Simulation summary

With PBEsol on HSE06 geometries, we obtain for Nb on Zr's site next to Sc on Zr's site in monoclinic ZrO2 in P21/c (charge -1, spin 1/2, about C1 symmetry, nucleus: Sc with 7 O at 2.07 to 2.32 Å, part of the defect, 3.87 Å from the atom with the most spin) (remark: transition-metal guests' couplings missed their lab check) an isotropic ⁴⁵Sc hyperfine coupling a of 4.01 MHz and an axial ⁴⁵Sc hyperfine coupling b (A∥ = a + 2b) of 0.83 MHz. With DD-PBE0 on HSE06 geometries, we obtain for Sc on Si's site next to vanadium (V, which isn't a vacancy) on Si's site in 4H-SiC in P63mc (4H polytype, charge -1, spin 1/2, on the quasi-cubic site of Si and the quasi-cubic site of Si, about C1 symmetry, nucleus: Sc with 4 C at 2.10 to 2.14 Å, part of the defect, 3.09 Å from the atom with the most spin) (remark: transition-metal guests' couplings missed their lab check) an isotropic ⁴⁵Sc hyperfine coupling a of -12.7 MHz and an axial ⁴⁵Sc hyperfine coupling b (A∥ = a + 2b) of -1.73 MHz. Calculations on Sc substituting for Hf neighboring Zr substituting for Hf in orthorhombic hafnium oxide HfO<sub>2</sub> in Pca2<sub>1</sub>, no. 29 (charge 0, spin 1/2, about C1 symmetry, nucleus: Sc with 7 O at 2.11 to 2.30 Å, part of the defect, 2.16 Å from the atom with the most spin) with r2SCAN on HSE06 geometries (remark: transition-metal guests' couplings missed their lab check; the electron may be partly the host's own) yield an isotropic ⁴⁵Sc hyperfine coupling a of -16.5 MHz and an axial ⁴⁵Sc hyperfine coupling b (A∥ = a + 2b) of -0.28 MHz. With r2SCAN on HSE06 geometries, we obtain for Li substituting for Al neighboring Sc substituting for Al in wurtzite AlN (charge +1, spin 3/2, about Cs symmetry, nucleus: Sc with 4 N at 2.03 to 2.08 Å, part of the defect, 3.02 Å from the atom with the most spin) (remark: transition-metal guests' couplings missed their lab check) an isotropic ⁴⁵Sc hyperfine coupling a of 1.65 MHz and an axial ⁴⁵Sc hyperfine coupling b (A∥ = a + 2b) of 1.68 MHz.